Computed values

| crystal | space group | case | functional | remark | result |
|---|---|---|---|---|---|
| TlSnCl3 | P-1 | neutral Kr interstitial, 30-atom cell, from the pure elements | r2SCAN+rVV10 | - | defect formation energy 0.86 eV |
| monoclinic Zr2TaSe5Te | #8 | atomically thin sheet, 1 layer thick | rev-vdW-DF2 | - | density of states N(E) averaged over approximately E_F ± 0.2 eV 0.396 states/eV per atom |
| monoclinic TaMo3S4Se4 | #6 | atomically thin sheet, 2 layers thick | r2SCAN+SOC | doubtful | work function Φ 5.56 eV |
| monoclinic ZrW2MoS8 | #8 | - | r2SCAN+D3(BJ) | - | density of states N(E) averaged over approximately E_F ± 0.4 eV 0.259 states/eV per atom |